{"compound": "orthorhombic ordered Mg0.8Zn0.2O", "space_group": "#71", "system": "P = 8 GPa", "method": "TM", "mean atomic volume [Å³ per atom]": 9.0}
{"compound": "tetragonal Rb2AuH5", "space_group": "#107", "system": "+3.6% biaxial strain parallel to (001)", "method": "GW (G₀W₀@r2SCAN)", "theoretical bandgap [eV]": 3.79}